Computed values

[r2SCAN+rVV10] N at an O vacancy near the interface of amorphous Al2O3 with SnO(001), in the amorphous Al2O3, 1.1 Å away from interface 1 (remark: one site in one model; shallow levels aren't counted): stable charge state across the SnO band gap = -1 e
[r²SCAN] amorphous multicomponent oxide with In, Ga and Zn cations in a mole ratio of 2:3:1, O atom (bonded to 1 In and 3 Ga; 3.96 Å from the defect) at interstitial H (charge +1; as a hydroxyl; nearest metals Ga at 2.3 Å, Ga at 2.6 Å, In at 2.6 Å, In at 3.0 Å and Ga at 3.0 Å) (remark: not checked against measurements; a learned potential made the glass; without the cell's charged background, about 0.2 eV higher per unit of positive charge; with the core hole its sign may differ): O 1s XPS binding energy shift (initial-state approximation) referenced to the mean of all O sites in the defect-free film = 0.59 eV, initial-state ΔBE(O 1s) vs. the same atom without the defect = 0.04 eV